Simulation summary

We ran r2SCAN+rVV10 on a gain peak (mostly the rock of CH3 bonded to C; the higher in wavenumber of 2 such) in the infrared difference spectrum (after less before, reacting groups only, field normal to the surface, 20 cm-1 line width) of the step Hf(NEtMe)4 → Hf(NEtMe)3* + NEtMe* on clean Si(100)-p(2×2) with buckled dimers (1.2 nm² supercell) (remark: not checked against measurements; this method's intensities are noisy on Si and Ge, and weak ones by twofold or more; the product may have lower forms) and found that its integrated absorption intensity A gained per cell, as for one IR line of equal height is 10 km/mol.
We ran r2SCAN+rVV10 on a gain peak (mostly the C-O stretch of CO bonded to Mo; the 4th highest in wavenumber of 4 such) in the infrared difference spectrum (after less before, reacting groups only, field normal to the surface, 20 cm-1 line width) of the step Mo(CO)6 → Mo(CO)5* + CO on α-cristobalite SiO$_2$(101) slab bearing 4.9 single silanols (≡Si-OH) per square nanometer of surface (1.6 nm² supercell) (remark: not checked against measurements; the product may have lower forms) and found that its integrated absorption intensity A gained per cell, as for one IR line of equal height is 86 km/mol.
When a gain peak (mostly the C-H stretch of CH2 bonded to C and N; the lower in wavenumber of 2 such) in the infrared difference spectrum (after less before, reacting groups only, field normal to the surface, 20 cm-1 line width) of the step N-H* + Hf(NEtMe)4 → N-Hf(NEtMe)3* + HNEtMe on AlN(10$\bar{1}$0) surface with each top-layer Al capped by one NH$_2$ and each top-layer N by one H (0.9 nm² supercell) is calculated with r2SCAN+rVV10 (remark: not checked against measurements; noisy force constants; the product may have lower forms), the integrated absorption intensity A gained per cell, as for one IR line of equal height is 68 km/mol.
When a gain peak (mostly the C-H stretch of CH3 bonded to N; the 3rd highest in wavenumber of 4 such) in the infrared difference spectrum (after less before, reacting groups only, field normal to the surface, 20 cm-1 line width) of the step Hf(NMe2)4 → Hf(NMe2)3* + NMe2* on uncovered (0001) face of ruthenium (1.0 nm² supercell) is calculated with r2SCAN+rVV10 (remark: not checked against measurements; the product may have lower forms), the integrated absorption intensity A gained per cell, as for one IR line of equal height is 1.2 km/mol.
When a gain peak (mostly the antisymmetric C-H stretch of CH3 bonded to C; the higher in wavenumber of 2 such) in the infrared difference spectrum (after less before, reacting groups only, field normal to the surface, 20 cm-1 line width) of the step O-H* + Hf(NEtMe)4 → O-Hf(NEtMe)3* + HNEtMe on OH/H-terminated Ge(100)-(2×1) (one of each per dimer, all OH on the same side of the dimer row) (1.3 nm² supercell) is calculated with r2SCAN+rVV10 (remark: not checked against measurements; this method's intensities are noisy on Si and Ge, and weak ones by twofold or more; the product may have lower forms), the integrated absorption intensity A gained per cell, as for one IR line of equal height is 30 km/mol.
When a gain peak (mostly the antisymmetric C-H stretch of CH3 bonded to O; the lower in wavenumber of 2 such) in the infrared difference spectrum (after less before, reacting groups only, field normal to the surface, 20 cm-1 line width) of the step N-H* + Hf(MeCp)2Me(OMe) → N-Hf(MeCp)2(OMe)* + CH4 on β-Si$_3$N$_4$(0001) with NH$_2$ and NH coverages of 6.0 and 6.0 nm⁻² (1.5 nm² supercell) is calculated with r2SCAN+rVV10 (remark: not checked against measurements; the product may have lower forms), the integrated absorption intensity A gained per cell, as for one IR line of equal height is 24 km/mol.
We ran r2SCAN+rVV10 on a gain peak (mostly the bend of CH bonded to two C; the 2nd highest in wavenumber of 3 such) in the infrared difference spectrum (after less before, reacting groups only, field normal to the surface, 20 cm-1 line width) of the step OH* + aniline → NHPh* + H2O on ($\bar{1}$11) facet of monoclinic HfO$_2$ hydroxylated to 2.3 terminal and 2.3 bridging OH sites per nm² (1.3 nm² supercell) (remark: not checked against measurements; the product may have lower forms) and found that its integrated absorption intensity A gained per cell, as for one IR line of equal height is 1.2 km/mol.
When a gain peak (mostly the Ge-H stretch of GeH bonded to Ge and two Si) in the infrared difference spectrum (after less before, reacting groups only, field normal to the surface, 20 cm-1 line width) of the step Si-H* + HfCl4 → Si-HfCl3* + HCl on dimerized 2×1 (100) surface of Si$_{0.5}$Ge$_{0.5}$ with one hydrogen atom chemisorbed on each dimer atom (1.2 nm² supercell) is calculated with r2SCAN+rVV10 (remark: not checked against measurements; this method's intensities are noisy on Si and Ge, and weak ones by twofold or more; one random arrangement of the alloy; the product may have lower forms), the integrated absorption intensity A gained per cell, as for one IR line of equal height is 12 km/mol.
When a gain peak (mostly the antisymmetric Si-H stretch of SiH3 bonded to O) in the infrared difference spectrum (after less before, reacting groups only, field normal to the surface, 20 cm-1 line width) of the step O-H* + SiH3(NSi2H6) → O-SiH3* + disilazane on surface-hydroxylated α-Al$_2$O$_3$(0001) with bridge-bonded OH at an areal density of 15.3 nm⁻² (1.4 nm² supercell) is calculated with r2SCAN+rVV10 (remark: not checked against measurements; the product may have lower forms), the integrated absorption intensity A gained per cell, as for one IR line of equal height is 1.4 km/mol.
We ran r2SCAN+rVV10 on a gain peak (mostly the symmetric C-H stretch of CH3 bonded to Si) in the infrared difference spectrum (after less before, reacting groups only, field normal to the surface, 20 cm-1 line width) of the step O-H* + SiMe3(NMe2) → O-SiMe3* + HNMe2 on (0001) facet of hexagonal wurtzite ZnO hydroxylated to 5.6 bridging OH sites per nm² (1.1 nm² supercell) (remark: not checked against measurements; the slab has an unscreened polarization field; the product may have lower forms) and found that its integrated absorption intensity A gained per cell, as for one IR line of equal height is 3.3 km/mol.